[HSE06-D3(BJ)//r²SCAN+rVV10] amorphous WO3 with 4.1 × 10¹⁴ OH/cm² (model of W native oxide), inhibitor layer of acetylacetone (enol) (bound by Hacac → C5H7O2* + H*), simulation cell cross-section 1.46 nm² (remark: r2SCAN+rVV10 missed its lab check on layers' densities and losses; one more molecule would fit; one patch of a glass that a learned potential made; this layer may not form): reaction energy per additional molecule on increasing the coverage from 0 to 0.7 nm⁻² = -1.16 eV, reaction energy per additional molecule on increasing the coverage from 0.7 to 1.4 nm⁻² = -0.10 eV